orthorhombic InAl3Sb4 (space group Pmm2), +1.6% uniaxial strain along [100]; PBEsol+D3; energy relative to the unstrained cell 1.840 meV/atom; uniaxial stress, positive in tension 1.154 GPa
tetragonal BeAg2GeS4 (space group I-4), +1.12% shear strain between [110] and [001]; GGA-PBEsol; energy relative to the unstrained cell 0.202 meV/atom; shear stress 0.301 GPa
trigonal SrBiAsO6 (space group P312), -1.2% biaxial strain in the (0001) plane; PET-OMAD-S (machine-learned potential); energy relative to the unstrained cell 3.373 meV/atom; mean in-plane stress, positive in tension -3.205 GPa
In3Al2AsSb4 (space group R3m), +2% biaxial strain in the (10-10) plane; SevenNet-0 (machine-learned potential); energy relative to the unstrained cell 4.883 meV/atom; mean in-plane stress, positive in tension 1.196 GPa
beta-zinc molybdenum oxide, +3% uniaxial strain along [001], other dimensions held; r²SCAN; energy relative to the unstrained cell 8.304 meV/atom; uniaxial stress, positive in tension 7.893 GPa
tetragonal SrAgSCl (space group P4/nmm), +2.4% uniaxial strain along [001], other dimensions held; GGA-PBEsol; energy relative to the unstrained cell 2.550 meV/atom; uniaxial stress, positive in tension 1.523 GPa
D03 Cu3Al, +2% uniaxial strain along [001]; HSE (remark: doubtful: the k-mesh, or the interpolation on it, may be too coarse); energy relative to the unstrained cell 0.247 meV/atom; uniaxial stress, positive in tension 0.501 GPa
orthorhombic Sn2OFBr (space group Cmme), +1.8% shear strain between [010] and [001]; mBEEF; energy relative to the unstrained cell -3.455 meV/atom; shear stress -0.301 GPa
orthorhombic GaAl2N3 (space group Imm2), +1% biaxial strain in the (001) plane; r²SCAN; energy relative to the unstrained cell 1.785 meV/atom; mean in-plane stress, positive in tension 2.817 GPa
rhombohedral Li3NbS3Te (space group R3m), +2% biaxial strain in the (0001) plane, other dimensions held; r²SCAN; energy relative to the unstrained cell 1.830 meV/atom; mean in-plane stress, positive in tension 0.479 GPa
monoclinic Pb5SnS2Te4 (space group Pm), -3.6% biaxial strain in the (100) plane; r²SCAN; energy relative to the unstrained cell 12.99 meV/atom; mean in-plane stress, positive in tension -1.958 GPa
orthorhombic VPd (space group Pmma), +1.5% uniaxial strain along [100], other dimensions held; MACE-MPA-0 (machine-learned potential); energy relative to the unstrained cell 2.558 meV/atom; uniaxial stress, positive in tension 3.736 GPa
tetragonal AgBiF4 (space group I41/amd), +1.6% biaxial strain in the (001) plane; GGA-PBEsol; energy relative to the unstrained cell 2.718 meV/atom; mean in-plane stress, positive in tension 1.800 GPa
Ba2BeN2 (space group I4/mmm), +0.75% uniaxial strain along [100]; r²SCAN; energy relative to the unstrained cell 0.308 meV/atom; uniaxial stress, positive in tension 0.643 GPa
D0a NbNi3, -1% uniaxial strain along [010]; PET-OMAD-S (machine-learned potential); energy relative to the unstrained cell 1.114 meV/atom; uniaxial stress, positive in tension -2.995 GPa
tetragonal Y2ScInN4 (space group P4/mmm), +3% biaxial strain in the (001) plane, other dimensions held; vdW-DF3-opt1; energy relative to the unstrained cell 27.88 meV/atom; mean in-plane stress, positive in tension 10.51 GPa